Simulation summary

LC-ωPBE-D3(BJ)/SMD//B3LYP-D4 gives the aqueous cleavage of the Si-C bond of Si(OH)F2-CH2SiH3 (a cluster model of SiC or SiCO) by HF with H3O⁺ (3 further explicit waters, etchant at 1 mol/L, its parts already together, associative path) (remark: this method missed its lab check; the change with temperature is unreliable) a log10 of the Eyring rate per bond in s⁻¹ (80 °C, 1 mol/L of preassociated etchant) of -10.9.

ωB97M-V/C-PCM//B3LYP-D4 predicts that Si–Si bond rupture in aqueous medium with HF2⁻ as the etching species (silicon represented by the cluster Si(SiH3)F2–SiH3) (with 2 extra explicit water molecules and 1 M etchant, via an associative route) (remark: this method missed its lab check; the change with temperature is unreliable) has a log10 of the Eyring rate per bond in s⁻¹ (80 °C, 1 mol/L of etchant) of 3.4.

r²SCAN-D4/SMD//B3LYP-D4 gives the aqueous oxidation of the Si-C bond of SiF3-CH2SiH3 (a cluster model of SiC or SiCO) by H2SO5 (3 further explicit waters, etchant at 1 mol/L, its parts already together, multistep oxidation) (remark: this method missed its lab check; the change with temperature is unreliable; B3LYP-D4 and ωB97M-V disagree, so the saddle may be misplaced) a log10 of the Eyring rate per bond in s⁻¹ (80 °C, 1 mol/L of preassociated etchant) of -1.6 and a log10 of the Eyring rate per bond in s⁻¹ (130 °C, 1 mol/L of preassociated etchant) of -1.0.

LC-ωPBE-D3(BJ)/SMD//B3LYP-D4 predicts that the aqueous cleavage of the Ge-Si bond of Ge(SiH3)3-SiH3 (a cluster model of SiGe) by HF2⁻ with NH4⁺ (3 further explicit waters, etchant at 1 mol/L, its parts already together, direct path with no adduct) (remark: this method missed its lab check; the change with temperature is unreliable; ωB97M-V's barriers for Ge and SiGe are far above those from measured etch rates) has a log10 of the Eyring rate per bond in s⁻¹ (80 °C, 1 mol/L of preassociated etchant) of -17.6.

PBE0-D3(BJ)/SMD//B3LYP-D4 predicts that the aqueous cleavage of the Si-C bond of Si(OH)-CH2 at a corner of the cage Si4(CH2)6, whose other corners bear H (a cluster model of SiC) by water (3 further explicit waters, in pure water, dissociative path) (remark: this method missed its lab check; the change with temperature is unreliable) has a log10 of the Eyring rate per bond in s⁻¹ (80 °C, in pure water) of -17.4 and a log10 of the Eyring rate per bond in s⁻¹ (160 °C, in pure water) of -13.5.

r²SCAN-D4/SMD//B3LYP-D4 predicts that the aqueous cleavage of the Si-Si bond of Si(OH)3-SiH2F (a cluster model of silicon) by water (3 further explicit waters, in pure water, associative path) (remark: this method missed its lab check; the change with temperature is unreliable) has a log10 of the Eyring rate per bond in s⁻¹ (80 °C, in pure water) of -2.3 and a log10 of the Eyring rate per bond in s⁻¹ (160 °C, in pure water) of -1.3.

PBE0-D3(BJ)/SMD//B3LYP-D4 predicts that the aqueous cleavage of the Sn-O bond of Sn(CH3)2(OH)-OSn(OH)2CH3 (a cluster model of a tin-oxo resist) by HCl (3 further explicit waters, etchant at 1 mol/L, its parts already together, a path on which the metal first binds the new group) (remark: this method missed its lab check; the change with temperature is unreliable; the vibrations don't confirm a saddle; a lower path may exist; the metal has fewer neighbors than in many solids, so may react far more easily than its film; the metal may hold too few waters; ωB97M-V's barriers on metals are below measured ones; forms with a further bridge, which can be much lower, were left out) has a log10 of the Eyring rate per bond in s⁻¹ (80 °C, 1 mol/L of preassociated etchant) of 9.8.

PBE0-D3(BJ)/SMD//B3LYP-D4 gives Al–P bond oxidation in AlCl2(H2O)-PH2 (AlP cluster model) by aqueous H2O2 (1 M etchant, +3 explicit H2O, multi-step oxidation) (remark: this method missed its lab check; the change with temperature is unreliable; the metal has fewer neighbors than in many solids, so may react far more easily than its film; the metal may hold too few waters; ωB97M-V's barriers on metals are below measured ones) a log10 of the Eyring rate per bond in s⁻¹ (80 °C, 1 mol/L of etchant) of 2.5.

PBE0-D3(BJ)/SMD//B3LYP-D4 predicts that the In-As hydrolysis step in acidic wet etching of InAs (modeled by the In(OH)2(H2O)-AsH2 cluster) with aqueous H3O⁺ (cluster-continuum, 1 added explicit waters, etchant at 1 M, hydrolysis path) (remark: this method missed its lab check; the change with temperature is unreliable; the metal has fewer neighbors than in many solids, so may react far more easily than its film; the metal may hold too few waters; with so few waters the barrier may be far off; ωB97M-V's barriers on metals are below measured ones) has a log10 of the Eyring rate per bond in s⁻¹ (80 °C, 1 mol/L of etchant) of -1.3 and a log10 of the Eyring rate per bond in s⁻¹ (160 °C, 1 mol/L of etchant) of 0.7.

PBE0-D3(BJ)/SMD//B3LYP-D4 gives Hf-O bond breaking by HCl(aq) in HfO2 modeled as a HfF3-OHf(OH)3 cluster (1 M pre-complexed etchant, +3 explicit H2O, new metal-ligand bond forms first) (remark: this method missed its lab check; the change with temperature is unreliable; the metal has fewer neighbors than in many solids, so may react far more easily than its film; the metal may hold too few waters; ωB97M-V's barriers on metals are below measured ones; forms with a further bridge, which can be much lower, were left out) a log10 of the Eyring rate per bond in s⁻¹ (80 °C, 1 mol/L of preassociated etchant) of 4.2.

ωB97M-V/C-PCM//B3LYP-D4 predicts that Ge–Si oxidation by HO2⁻(aq) in SiGe modeled as the Ge(SiH3)F2-SiH3 cluster (1 M etchant, +3 explicit H2O, multi-step oxidation) (remark: this method missed its lab check; the change with temperature is unreliable; rough, as its top isn't a saddle; ωB97M-V's barriers for Ge and SiGe are far above those from measured etch rates) has a log10 of the Eyring rate per bond in s⁻¹ (80 °C, 1 mol/L of etchant) of 4.7.

r²SCAN-D4/SMD//B3LYP-D4 predicts that low-k OSG Si-O scission by OH⁻(aq) with N(CH3)4⁺(aq) (cluster model Si(CH3)2(OH)-OSiH3) (extra explicit H2O: 3, etchant: 1 mol/L, preassociated, mechanism: associative) (remark: this method missed its lab check; the change with temperature is unreliable) has a log10 of the Eyring rate per bond in s⁻¹ (80 °C, 1 mol/L of preassociated etchant) of 3.1.

LC-ωPBE-D3(BJ)/SMD//B3LYP-D4 predicts that Ge-O bond breaking by H3PO4(aq) in GeO2 modeled as a Ge(OH)3-OGe(OH)3 cluster (+1 explicit H2O, [etchant] = 1 M, associative route) (remark: this method missed its lab check; the change with temperature is unreliable) has a log10 of the Eyring rate per bond in s⁻¹ (80 °C, 1 mol/L of etchant) of 6.2 and a log10 of the Eyring rate per bond in s⁻¹ (160 °C, 1 mol/L of etchant) of 5.4.

DLPNO-CCSD(T)/CBS//B3LYP-D4 plus ωB97M-V/SMD solvation predicts that cleavage of SiF3-SiH2PH2 at its Si-Si bond by HF2⁻ in water, as a cluster model for phosphorus-doped silicon (with 3 extra explicit water molecules and 1 M etchant, via an associative route) (remark: this method missed its lab check; the change with temperature is unreliable) has a log10 of the Eyring rate per bond in s⁻¹ (80 °C, 1 mol/L of etchant) of 3.8.

LC-ωPBE-D3(BJ)/SMD//B3LYP-D4 predicts that H3O⁺-assisted cleavage of the In–O bond by HF in water for the In(OH)F(H2O)-OIn(OH)2(H2O) cluster model of In2O3 (1 M pre-complexed etchant, +3 explicit H2O, new metal-ligand bond forms first) (remark: this method missed its lab check; the change with temperature is unreliable; a structure keeps a stray imaginary mode; the metal has fewer neighbors than in many solids, so may react far more easily than its film; the metal may hold too few waters; ωB97M-V's barriers on metals are below measured ones; forms with a further bridge, which can be much lower, were left out) has a log10 of the Eyring rate per bond in s⁻¹ (80 °C, 1 mol/L of preassociated etchant) of 5.2.

LC-ωPBE-D3(BJ)/SMD//B3LYP-D4 predicts that the aqueous reaction in which water, with the aid of H3PO4, breaks the Si-Br bond on post-halogen-etch silicon (modeled as the cluster Si(SiH3)3-Br) (with 3 extra explicit water molecules and 1 M etchant, via an associative route) (remark: this method missed its lab check; the change with temperature is unreliable; another of the molecules may react from a side branch more easily; rough, as its top isn't a saddle) has a log10 of the Eyring rate per bond in s⁻¹ (80 °C, 1 mol/L of etchant) of 6.1.

LC-ωPBE-D3(BJ)/SMD//B3LYP-D4 predicts that the aqueous oxidation of the Si-Si bond of SiF3-SiH3 (a silicon cluster model) by peracetic acid with HF (1 mol dm⁻³ preassociated etchant, 3 further water molecules treated explicitly, oxidation in more than one elementary step) (remark: this method missed its lab check; the change with temperature is unreliable) has a log10 of the Eyring rate per bond in s⁻¹ (80 °C, 1 mol/L of preassociated etchant) of 1.5.

r²SCAN-D4/SMD//B3LYP-D4 predicts that the Si-O hydrolysis step in acidic wet etching of SiO2 (modeled by the SiF3-OSi(OH)3 cluster) with aqueous H3O⁺ (with 2 extra explicit water molecules and 1 M etchant, via an associative route) (remark: this method missed its lab check; the change with temperature is unreliable; probably too high, as the hydronium must stay beside the bond) has a log10 of the Eyring rate per bond in s⁻¹ (80 °C, 1 mol/L of etchant) of 0.9 and a log10 of the Eyring rate per bond in s⁻¹ (160 °C, 1 mol/L of etchant) of 1.2.

ωB97M-V/C-PCM//B3LYP-D4 predicts that the aqueous cleavage of the Si-Ge bond of Si(GeH3)(OH)F-GeH3 (a cluster model of SiGe) by HF (3 further explicit waters, etchant at 1 mol/L, associative path) (remark: this method missed its lab check; the change with temperature is unreliable; ωB97M-V's barriers for Ge and SiGe are far above those from measured etch rates) has a log10 of the Eyring rate per bond in s⁻¹ (80 °C, 1 mol/L of etchant) of 2.0.

PBE0-D3(BJ)/SMD//B3LYP-D4 gives aqueous Ge–Ge hydrolysis of the germanium model cluster Ge(OH)F2–GeH3 (associative pathway in pure water, 3 extra explicit H2O) (remark: this method missed its lab check; the change with temperature is unreliable; ωB97M-V's barriers for Ge and SiGe are far above those from measured etch rates) a log10 of the Eyring rate per bond in s⁻¹ (80 °C, in pure water) of -13.7 and a log10 of the Eyring rate per bond in s⁻¹ (160 °C, in pure water) of -10.4.

LC-ωPBE-D3(BJ)/SMD//B3LYP-D4 gives the aqueous cleavage of the Si-Br bond of Si(SiH3)3-Br (a cluster model of silicon after a halogen's etch) by HF (6 further explicit waters, etchant at 1 mol/L, associative path) (remark: this method missed its lab check; the change with temperature is unreliable; rough, as its top isn't a saddle) a log10 of the Eyring rate per bond in s⁻¹ (80 °C, 1 mol/L of etchant) of 6.2.

PBE0-D3(BJ)/SMD//B3LYP-D4 predicts that the aqueous cleavage of the Si-O bond of Si(OSiH3)(OH)2-OH (a cluster model of SiO2) by HF with H3PO4 (3 further explicit waters, etchant at 1 mol/L, its parts already together, associative path) (remark: this method missed its lab check; the change with temperature is unreliable) has a log10 of the Eyring rate per bond in s⁻¹ (80 °C, 1 mol/L of preassociated etchant) of 2.9 and a log10 of the Eyring rate per bond in s⁻¹ (160 °C, 1 mol/L of preassociated etchant) of 2.6.

r²SCAN-D4/SMD//B3LYP-D4 gives acid hydrolysis of the Si–N bond in the silicon nitride cluster model SiF3-NHSiH3 by H3O⁺ in aqueous solution (+1 explicit H2O, [etchant] = 1 M, associative route) (remark: this method missed its lab check; the change with temperature is unreliable; with so few waters the barrier may be far off; ωB97M-V's Si-N barriers are far below those from measured etch rates) a log10 of the Eyring rate per bond in s⁻¹ (80 °C, 1 mol/L of etchant) of 3.4 and a log10 of the Eyring rate per bond in s⁻¹ (160 °C, 1 mol/L of etchant) of 4.0.

LC-ωPBE-D3(BJ)/SMD//B3LYP-D4 gives the hydrolysis of the Si–O bond of Si(OH)3-OH in aqueous solution (no added explicit waters, c(etchant) = 1 mol dm⁻³, via an associative pathway) (remark: this method missed its lab check; the change with temperature is unreliable) a log10 of the Eyring rate per bond in s⁻¹ (80 °C, in pure water) of -8.6 and a log10 of the Eyring rate per bond in s⁻¹ (160 °C, in pure water) of -5.6.